Simulation summary

α-alumina, Al-site vacancy, charge +3, spin 2, about C1 symmetry, nucleus: O with 4 Al at 1.88 to 2.03 Å, 2.47 Å from the atom with the most spin by HSE06 (remark: a lower, rearranged state exists; the state is in doubt; the ground state is unsure) => ¹⁷O A$_{iso}$ -5.88 MHz, anisotropic ¹⁷O hyperfine coupling constant b (A∥ = a + 2b) -7.13 MHz, ¹⁷O C$_Q$ -1.27 MHz, asymmetry parameter of the electric-field-gradient (EFG) tensor 0.73, spin-up minus spin-down electron count in the atom's Voronoi cell 0.164 electrons, N$_s$↑ − N$_s$↓ in the atom's PAW sphere 0.004 electrons
alpha-quartz SiO2 (space group P3221), vacancy of Si, charge -3, spin 1/2, about C1 symmetry, nucleus: O with 2 Si at 1.61 to 1.62 Å, part of the defect, 3.55 Å from the atom with the most spin by r2SCAN on HSE06 geometries (remark: HSE06, which gave the structure, may spread the hole too far; in a test radical the isotropic part was over 25% off the all-electron value) => ¹⁷O A$_{iso}$ 0.11 MHz, anisotropic ¹⁷O hyperfine coupling constant b (A∥ = a + 2b) -0.17 MHz
HfO2 (space group Pca21), F on O's site, charge 0, spin 1/2, on the O site with 3 Hf at a mean 2.10 Å, about C1 symmetry, nucleus: O with 4 Hf at 2.12 to 2.21 Å, 2.14 Å from the atom with the most spin by r2SCAN on HSE06 geometries (remark: this charge is never the stable one; the electron may be partly the host's own; in a test radical the isotropic part was over 25% off the all-electron value) => ¹⁷O A$_{iso}$ -15.5 MHz, anisotropic ¹⁷O hyperfine coupling constant b (A∥ = a + 2b) -7.34 MHz